At the hybrid DFT (HSE06) level, gold replacing silicon in beta-silicon nitride (#176) (spin state with total moment 0 μB for defect charge -1 and 1 μB for defect charge -2, metastable form of the defect at charge -2) (remark: the spin is unsure; such barriers missed their lab check, and real ones can be far lower) shows a Marcus activation energy for hole capture by the defect in charge state -2 of 1.34 eV.